Crystal & Theory & log10 of the nonradiative SRH lifetime [s] \\
\hline
Ba center in 10-nm-thick Ga$_{19}$In$_{17}$N$_{36}$ & HSE06 multiphonon and radiative capture coefficients in Shockley-Read-Hall statistics & -9.48 \\